Calculations on the gas-phase dissociation c-C4H6F2 → C4H5F2 (SMILES FC1(F)[CH]CC1) + H (parent molecule: 1,1-difluorocyclobutane) with ωB97M-V//ωB97X-D3(BJ) (remark: not checked against measurements) yield a bond cleavage energy at 0 K of 4.29 eV.
With HSE06 on r2SCAN geometries, we obtain for the intrinsic stacking fault (ISF) on (111) in Ge (germanium) (Fd3̄m, No. 227) (periodic images 46 Å apart) a calculated bandgap narrowing of 0.139 eV, a valence band maximum relative to that of the perfect crystal of 0.037 eV, a CBM shift relative to the perfect crystal of -0.103 eV and a calculated band gap of the perfect crystal of 0.752 eV.
With a collision-limit estimate on CCSD(T)//PBE0-D3(BJ) with Lindemann falloff, we obtain for the gas-phase reaction Ru(C6H6)(chd) → Ru(chd) + C6H6 (chd: 1,3-cyclohexadiene) (remark: not checked against measurements) a lg(k_upper / s⁻¹) at 300 °C, 100 Pa of N₂ of -11.3.
Calculations on an isolated pair of neutral Mo and Ag atoms (lowest electronic state found, head-on collision, by centre-of-mass energy) with scalar-relativistic PBE0 (remark: not checked against measurements) yield a closest-approach distance at 1 eV of 2.084 Å, a closest-approach distance at 3 eV of 1.943 Å, a closest-approach distance at 10 eV of 1.706 Å, a closest-approach distance at 30 eV of 1.448 Å, a closest-approach distance at 100 eV of 1.159 Å and a closest-approach distance at 300 eV of 0.921 Å.
Calculations on wurtzite-type Al₀.₇₅Sc₀.₂₅N with lanthanum substituted on 2.08% of the cation sites (no applied stress, one SQS realization with cell contents Al₃₅Sc₁₂LaN₄₈) with r2SCAN+rVV10 yield an effective coordination number of Al of 4.0, a mean bond length around Al of 1.905 Å, an effective coordination number of Sc of 4.0, a mean bond length around Sc of 2.077 Å, an effective coordination number of La of 4.0 and a mean bond length around La of 2.307 Å.
With DFT (r2SCAN), we obtain for a freestanding 3.1 nm thick membrane with (111) surface orientation, made of Au (gold) (Fm3̄m, No. 225) (13-atomic-layer film with current flowing along [12̄1] at 300 K) (remark: not checked against measurements) a ballistic Landauer conductance per width of 33.4 G₀/nm, a ballistic conductance per unit area of 0.835 ×10¹⁵ S/m², a per-area ballistic conductance ratio (G/A)/(G/A)_bulk of 0.964 and a conductivity normalised by its bulk value at the same constant τ of 0.952.
With hybrid DFT (HSE06), we obtain for a Se-vacancy complex (VSi–SeSi) in diamond cubic elemental silicon (Fd3̄m, No. 227) (charge +1, spin 1/2, about Cs symmetry, nucleus: Si with 4 Si at 2.35 to 2.36 Å, 3.83 Å from the atom with the most spin, mean of 2 alike) (remark: the isotropic part lacks core polarization) a ²⁹Si isotropic hf coupling (Axx + Ayy + Azz)/3 of -27.5 MHz and an anisotropic ²⁹Si hyperfine constant b (A∥ = a + 2b) of -4.91 MHz.
With r2SCAN + SOC + Boltzmann transport with a constant mean free path, we obtain for Zr6CoAs2 (P-62m) (r2SCAN structure) (remark: the same calculation in r2SCAN missed its lab check; so anisotropic that a polycrystal's value can lie far from the mean) a single-band carrier concentration at 295 K from the absolute value of the mean RH of 2.39 ×10²² cm⁻³ and a Hall mobility per nanometre of carrier mean free path (T = 295 K) of 1.68 cm² V⁻¹ s⁻¹.
Calculations on the loss of one H atom from adsorbed CHCCHCCH to the Al/Co-terminated CoAl(110) surface, leaving CHCCHCC* and H* with rev-vdW-DF2 (remark: not checked against measurements) yield a ΔEr (each adsorbed species calculated separately) of -0.05 eV.
Calculations on a Na dopant on an Al site (NaAl) in wurtzite aluminium nitride (P6₃mc, No. 186) (charge-state-specific ground-state geometry) with hybrid DFT (HSE06) (remark: not checked against measurements) yield a thermodynamic transition level ε(0/-1) relative to the valence band maximum at a hydrostatic volumetric strain of -1.5% of 1.372 eV, a thermodynamic transition level ε(0/-1) relative to the valence band maximum at a hydrostatic volumetric strain of +1.5% of 1.370 eV, a (0/-1) charge transition level above the VBM at -2% biaxial strain in the (001) plane of 1.586 eV, a (0/-1) charge transition level above the VBM at +2% biaxial strain in the (001) plane of 1.158 eV, a (0/-1) charge transition level above the VBM at -1% strain under uniaxial stress along [100], most favorable defect orientation of 1.407 eV and a (0/-1) charge transition level above the VBM at +1% strain under uniaxial stress along [100], most favorable defect orientation of 1.320 eV.
With rev-vdW-DF2//r2SCAN+rVV10, we obtain for the etch reaction MgCl2(s) + CH3OH(g) → MgCl(OCH3)(g) + HCl(g) of bulk solid phase of MgCl₂ (R-3m) (remark: only r2SCAN+rVV10 has a lab check's verdict) an overall energy of reaction per atom etched of 3.20 eV.
Calculations on gaseous HfMeCl (name: chloro(methyl)hafnium) with binary-encounter-Bethe (BEB) theory on Hartree-Fock orbitals with an ωB97M-V threshold (remark: not checked against measurements; Hartree-Fock's electronic state may differ from DFT's) yield a maximum total electron-impact ionization cross section of 11.5 Å² and an electron energy E_max at peak ionization cross section of 63 eV.
Calculations on O interstitial at an asymmetric CSL boundary in bcc Mo, Σ = 17, θ = 61.9°, boundary planes (1 5̄ 5)/(7̄ 1̄ 1) (ML-potential energy ranking 2 of 60 (1 = lowest energy), solute loading 0.71 atoms per nm²) with RPBE (remark: not checked against measurements) yield a segregation energy relative to the most stable bulk Mo site (negative = bound) of -2.30 eV.
Calculations on the reaction HF(g) → HF(surface, split or whole) on F-bearing a-Al₂O₃ + 0.9 HF(ads)/nm² in a rearranged geometry (1.11 nm² supercell) with rev-vdW-DF2//r2SCAN+rVV10 (remark: not checked against measurements; a rebuilt layer, which a real surface needn't reach; one patch of a glass that a learned potential made) yield an integral reaction energy at this coverage, averaged from zero coverage of -1.53 eV.
Calculations on polar Pca2₁ orthorhombic Hf₀.₅Zr₀.₅O₂ ((111) film, εxx = εyy = +2%, single SQS cell (Hf₁₆Zr₁₆O₆₄), lowest unconstrained switching pathway found, 32 f.u. switched) with HSE06 on r2SCAN+rVV10 geometries (remark: the saddle is unconfirmed) yield a calculated Eg (at the transition state) of 5.81 eV.
With PBEsol on HSE06 geometries, we obtain for Mn on In's site in bixbyite In2O3 (Ia-3) (charge +1, spin 3/2, on the In site with 6 O at a mean 2.18 Å, about S6 symmetry, nucleus: Mn with 6 O at 1.96 Å, part of the defect and with the most spin) a Voronoi spin population of the atom of 2.836 electrons.
Calculations on an unsupported (011) nanosheet comprising 8 cationic layers of m-HfO₂ (P21/c) (37 Å² surface cell, 5 H₂O added to each of the top and bottom faces) with r2SCAN+rVV10 (remark: not checked against measurements) yield a total energy referenced to the bulk monoclinic (P21/c) crystal and isolated H₂O molecules at T = 0 K of -237.1 meV per cation.
Calculations on an intermediate of the gas-phase ligand exchange TiCl4 + BH3 → TiHCl3 + BH2Cl (singlet, with both the old and the new bonds) with r2SCAN-D4//ωB97X-D3(BJ) (remark: not checked against measurements) yield an enthalpy change from the free reactants at 298 K of -65.2 kJ/mol.
With CCSD(T)//PBE0-D3(BJ), we obtain for the gas-phase reaction Al(iPr)3 + H2O → Al(iPr)2(OH) + C3H8 (remark: not checked against measurements) a reaction enthalpy at 298 K of -162.6 kJ/mol.
Calculations on the cyclic adsorbate cyclo[CCCHCHCHCH] on an Ir(111) slab with rev-vdW-DF2 (remark: this method missed its lab check) yield a formation energy ΔEf with respect to gaseous CH₄ and H₂ of 5.90 eV.
With r2SCAN-D4//PBE0-D3(BJ), we obtain for the gas-phase reaction Pt(MeCp)(CH3)3 → Pt(MeCp)(CH2)(CH3) + CH4 (remark: not checked against measurements) a reaction enthalpy at 298 K of 82.7 kJ/mol.
Calculations on the gas-phase oxidative addition of NH₃ to Co(CO)₃ to form CoH(NH₂)(CO)₃ with PBE0-D3(BJ)//ωB97X-D3(BJ) (remark: the same calculation in ωB97M-V missed its lab check on transition metals' reaction enthalpies; a species has a lower, rearranged form) yield an enthalpy of reaction at 298 K of 50.7 kJ/mol.
Calculations on the reaction AlMe2(OiPr) → AlMe(OiPr)* + Me* (dissociative adsorption) on bare β-Si3N4(0001) (1.50 nm² cell) with r2SCAN+rVV10 (remark: not checked against measurements) yield an adsorption energy before reaction, E(adsorbed) − E(separated) of -5.40 eV, a ΔE_rxn from the separated reactants to the product of -6.63 eV and a best-site reaction energy, separated reactants to product (best of the sites found) of -6.75 eV.
With DFT (r2SCAN), we obtain for an Al atom inserted into amorphous SiO₂ (charge state q = 0, lowest-energy site per supercell, averaged over supercells) (remark: this method missed its lab check; a learned potential made the glass) a nearest-neighbor distance of Al of 1.71 Å.